DFT results

compound; symmetry; case; theory; result
Hf3CrC3; Cm; -; r²SCAN; "shear modulus 135 GPa; Young's modulus 324 GPa"
CaLaCoCuGe2N2; Pmm2, No. 25; -; r²SCAN; volume 15.7 Å³/atom
Al3H4F5; C2/c, No. 15; -; r²SCAN; "hole self-trapping energy 1.19 eV; depth of the self-trapped hole's level 3.90 eV"
Ti3VIr2O; Fd-3m, No. 227; (211) facet; GGA-PBEsol; surface energy 2.53 J/m2
TaMoN2; P-6m2, No. 187; (0001) facet; r²SCAN; work function 5.76 eV
Mg6NiFeO8; Immm, No. 71; -; r²SCAN+U; "density 4.29 g/cm³; energy above competing phases 23 meV/atom"
Li2Pd3AuH3; P-62m; -; r²SCAN+rVV10; volume 11.4 Å³/atom
RePTe; Pmn21, No. 31; -; r²SCANh; magnetic moment 0.00 μB/atom
CsDyS2; P63/mmc, No. 194; (10-11) facet; r²SCAN+rVV10; surface energy 0.67 J/m2
magnetoplumbite-type lead hexaaluminate; -; -; G0W0 from r²SCAN (with r²SCAN's spin-orbit coupling added); "theoretical least direct gap by G0W0 with spin-orbit coupling 6.27 eV; theoretical excess of the least direct gap over the band gap by G0W0 with spin-orbit coupling 0.09 eV"
PbSeO3 (lead selenite); P21/m, No. 11; -; r²SCAN+rVV10; bulk modulus 56 GPa
Fe3Ga2; C2/m, No. 12; (110) facet; r²SCAN; work function 4.47 eV